Simulation summary

With PBEsol on HSE06 geometries, we obtain for a N_O-Sn_Ga pair in ZnGaInO4 (P2/m) (Ga and Zn ordered in rows, charge +1, spin 1/2, on the O site with 2 Ga and 2 Zn at a mean 2.03 Å, about C1 symmetry, nucleus: Sn with 4 O at 1.96 to 2.14 Å and 1 N at 2.03 Å, part of the defect, 2.03 Å from the atom with the most spin) a spin-up minus spin-down electron count in the atom's Voronoi cell of -0.005 electrons.

With HSE06 hybrid DFT, we obtain for interstitial Ge in zinc-blende SiGe (F-43m) (an ordered alloy, charge +1, spin 1/2, about Cs symmetry, nucleus: Ge with 4 Si at 2.40 to 2.43 Å, 3.18 Å from the atom with the most spin, mean of 2 alike) (remark: this charge is never the stable one; the isotropic part lacks core polarization) a ⁷³Ge Fermi contact hyperfine interaction of -14.2 MHz and a ⁷³Ge dipolar hyperfine constant T (A∥ = a_iso + 2T) of -0.61 MHz.